Q: What does one-shot HSE06 on r2SCAN+rVV10 orbitals and geometries give for a free-standing (001) film of 6 cation layers cut from α-PbO2-type (Pbcn) GeO2 (indexed on a 4.3 × 5.3 × 4.8 Å cell, 2×1 cell, with 2 H2O taken up on each face per 46 Å² cell) (remark: the same calculation in r2SCAN+rVV10 missed its lab check)?
A: The surface energy per unit area (mean of both faces, relative to the crystal and free H2O at 0 K) is 0.5 J m-2 and the energy of adsorption on the initially bare film, per H2O (negative when energetically favoured) is -1.085 eV.